Simulation summary

amorphous multicomponent oxide with In, Ga and Zn cations in a mole ratio of 3:1:2, O atom (bonded to 3 In and 1 Zn at 1.95 to 2.31 Å), sample 5, generated by quenching, no defect introduced | HSE06 on r2SCAN geometries (remark: such values missed their lab check; a learned potential made the glass) | electric quadrupole coupling constant C_Q of the O-17 nucleus 2.35 MHz
amorphous multicomponent oxide with In, Ga and Zn cations in a mole ratio of 2:1:1, O atom (bonded to 2 In and 1 Zn; 3.80 Å from the defect) at an O vacancy (charge +2; the missing O was bonded to 2 In and 2 Zn; nearest metals Zn at 1.8 Å, Zn at 2.1 Å, In at 2.3 Å, In at 2.7 Å and Ga at 3.3 Å) | HSE06 on r2SCAN geometries (remark: such values missed their lab check; a learned potential made the glass; includes a lasting rearrangement of the glass; the sign means little, as η is near 1) | electric quadrupole coupling constant C_Q of the O-17 nucleus -1.77 MHz
amorphous multicomponent oxide with In, Ga and Zn cations in a mole ratio of 1:2:1, O atom (bonded to 1 In, 1 Ga and 1 Zn; to 1 In, 1 Ga and 2 Zn without the defect; 2.77 Å from the defect) at interstitial H (charge -1; as H on metal; nearest metals Zn at 1.6 Å, Ga at 1.8 Å, In at 3.1 Å, Ga at 3.2 Å and Ga at 3.2 Å) | HSE06 on r2SCAN geometries (remark: such values missed their lab check; a learned potential made the glass; usually not the lowest form at this charge) | electric quadrupole coupling constant C_Q of the O-17 nucleus 5.06 MHz
In-Zn-O in the amorphous phase (In:Zn at. ratio 1:1), O atom (bonded to 3 In and 1 Zn at 1.93 to 2.48 Å), sample 1, generated by quenching, no defect introduced | LAK on r2SCAN geometries (remark: such values missed their lab check; a learned potential made the glass) | electric quadrupole coupling constant C_Q of the O-17 nucleus -1.84 MHz
InGaZnO4 (amorphous, quench rate = 3 K/ps), O atom (bonded to 2 In and 1 Zn at 1.87 to 2.04 Å), sample 5, generated by quenching, no defect introduced | LAK on r2SCAN geometries (remark: such values missed their lab check; a learned potential made the glass) | electric quadrupole coupling constant C_Q of the O-17 nucleus 4.20 MHz
amorphous multicomponent oxide with In, Ga and Zn cations in a mole ratio of 1:1:2, O atom (bonded to 2 In, 1 Ga and 1 Zn; 3.33 Å from the defect) at an O vacancy (charge 0; the missing O was bonded to 2 In and 2 Zn; nearest metals Zn at 1.7 Å, In at 1.8 Å, In at 2.5 Å, Zn at 2.6 Å and Zn at 3.5 Å) | r2SCAN (remark: such values missed their lab check; a learned potential made the glass) | electric quadrupole coupling constant C_Q of the O-17 nucleus 4.84 MHz | electric-field-gradient (EFG) asymmetry η 0.30
Ga-Zn-O in the amorphous phase (Ga:Zn at. ratio 5:1), O atom (bonded to 3 Ga; 3.37 Å from the defect) at interstitial H (charge +1; as a hydroxyl; nearest metals Ga at 2.5 Å, Ga at 2.5 Å, Zn at 2.5 Å, Zn at 2.5 Å and Ga at 2.6 Å) | HSE06 on r2SCAN geometries (remark: such values missed their lab check; a learned potential made the glass; includes a lasting rearrangement of the glass) | electric quadrupole coupling constant C_Q of the O-17 nucleus 3.30 MHz
In-Zn-O in the amorphous phase (In:Zn at. ratio 1:5), O atom (bonded to 1 In and 3 Zn; 3.06 Å from the defect) at interstitial H (charge +1; as a hydroxyl; nearest metals Zn at 2.5 Å, Zn at 2.5 Å, Zn at 2.6 Å, Zn at 2.7 Å and Zn at 2.8 Å) | r2SCAN (remark: such values missed their lab check; a learned potential made the glass; includes a lasting rearrangement of the glass; the sign means little, as η is near 1) | electric quadrupole coupling constant C_Q of the O-17 nucleus 3.15 MHz | electric-field-gradient (EFG) asymmetry η 0.99
Ga-Zn-O in the amorphous phase (Ga:Zn at. ratio 1:2), O atom (bonded to 2 Ga and 1 Zn; 3.39 Å from the defect) at interstitial H (charge -1; as H on metal; nearest metals Zn at 1.6 Å, Zn at 1.8 Å, Zn at 2.8 Å, Zn at 3.2 Å and Ga at 3.3 Å) | LAK on r2SCAN geometries (remark: such values missed their lab check; a learned potential made the glass; usually not the lowest form at this charge; includes a lasting rearrangement of the glass) | electric quadrupole coupling constant C_Q of the O-17 nucleus 4.25 MHz
amorphous Ga-Zn oxide (Ga:Zn = 1:5), O atom (bonded to 4 Zn; 2.85 Å from the defect) at interstitial H (charge +1; as a hydroxyl; nearest metals Ga at 2.3 Å, Zn at 2.6 Å, Ga at 2.7 Å, Zn at 2.9 Å and Zn at 3.1 Å) | LAK on r2SCAN geometries (remark: such values missed their lab check; a learned potential made the glass; the sign means little, as η is near 1) | electric quadrupole coupling constant C_Q of the O-17 nucleus 1.73 MHz
amorphous multicomponent oxide with In, Ga and Zn cations in a mole ratio of 4:1:1, O atom (bonded to 2 Ga and 1 Zn; to 1 In, 2 Ga and 1 Zn without the defect; 3.74 Å from the defect) at an O vacancy (charge +2; the missing O was bonded to 2 In and 1 Ga; nearest metals In at 2.1 Å, In at 2.2 Å, Ga at 2.2 Å, In at 3.2 Å and In at 3.9 Å) | LAK on r2SCAN geometries (remark: such values missed their lab check; a learned potential made the glass) | electric quadrupole coupling constant C_Q of the O-17 nucleus 4.26 MHz
amorphous In-Ga-Zn oxide (In:Ga:Zn = 1:3:6), O atom (bonded to 1 In, 1 Ga and 1 Zn; 2.78 Å from the defect) at an O vacancy holding one H (charge +1; as H on metal; the missing O was bonded to 1 In, 1 Ga and 1 Zn; nearest metals Ga at 2.0 Å, Zn at 2.3 Å, In at 2.7 Å, Zn at 3.3 Å and Zn at 3.5 Å) | LAK on r2SCAN geometries (remark: such values missed their lab check; a learned potential made the glass; includes a lasting rearrangement of the glass; the sign means little, as η is near 1) | electric quadrupole coupling constant C_Q of the O-17 nucleus 3.65 MHz
amorphous In-Ga-Zn oxide (In:Ga:Zn = 2:2:1), O atom (bonded to 3 In and 1 Ga; to 2 In and 1 Ga without the defect; 3.78 Å from the defect) at interstitial H (charge -1; as a hydroxyl; nearest metals In at 2.6 Å, In at 2.6 Å, In at 2.7 Å, Ga at 2.8 Å and In at 2.8 Å) | r2SCAN (remark: such values missed their lab check; a learned potential made the glass; it may ionize in a larger cell; metals trap two of the electrons, and in HSE06 such forms are almost never as stable as charge +1; the sign means little, as η is near 1) | electric quadrupole coupling constant C_Q of the O-17 nucleus -3.81 MHz | electric-field-gradient (EFG) asymmetry η 0.95
In-Ga-O in the amorphous phase (In:Ga at. ratio 3:1), O atom (bonded to 4 In at 2.12 to 2.34 Å), sample 1, generated by quenching, no defect introduced | r2SCAN with semicore states (remark: such values missed their lab check; a learned potential made the glass) | electric quadrupole coupling constant C_Q of the O-17 nucleus 2.04 MHz
amorphous In-Zn oxide (In:Zn = 1:3), O atom (bonded to 4 Zn; 3.17 Å from the defect) at an O vacancy (charge +2; the missing O was bonded to 1 In and 3 Zn; nearest metals In at 2.1 Å, Zn at 2.3 Å, Zn at 2.7 Å, Zn at 3.1 Å and Zn at 3.2 Å) | r2SCAN (remark: such values missed their lab check; a learned potential made the glass; the sign means little, as η is near 1) | electric quadrupole coupling constant C_Q of the O-17 nucleus -2.35 MHz | electric-field-gradient (EFG) asymmetry η 0.96
amorphous multicomponent oxide with In, Ga and Zn cations in a mole ratio of 1:3:2, O atom (bonded to 1 In, 1 Ga and 1 Zn; 3.71 Å from the defect) at interstitial H (charge +1; as a hydroxyl; nearest metals Ga at 2.5 Å, In at 2.6 Å, Zn at 2.7 Å, Ga at 2.9 Å and Ga at 3.3 Å) | r2SCAN (remark: such values missed their lab check; a learned potential made the glass) | electric quadrupole coupling constant C_Q of the O-17 nucleus 4.51 MHz | electric-field-gradient (EFG) asymmetry η 0.83